First-principles data

r2SCAN+rVV10 gives the reaction F(g) → F(surface) on initially unpassivated gold (100) surface with fluorine adsorbed to an areal density of 3.0 atoms/nm² (1.34 nm² slab cell) (remark: this method missed its lab check) a mean reaction energy between zero coverage and this coverage of -3.13 eV.